First-principles data

Compound; Symmetry; System; Theory; Result
orthorhombic SrCa2Cu2ZnSi3; Cmcm; (1 0 1) facet; LDA; surface energy per unit area 1.1 J/m^2
Ag15InSn7TcSe8S16; P1; -; r²SCANh; volume per atom 26 Å³ per atom